According to BLYP, Rb2Na2MgZn3As4 in Fmm2 has a mixing enthalpy with respect to P4mm RbNaMg2As2 and P4mm RbNaZn2As2 of -6.860 meV/atom.
According to PBE0-1/3, Rb2Na2Mg3ZnAs4 in Fmm2 (remark: doubtful: it includes the strain energy of another functional's geometry) has a mixing enthalpy with respect to P4mm RbNaMg2As2 and P4mm RbNaZn2As2 of -1.742 meV/atom.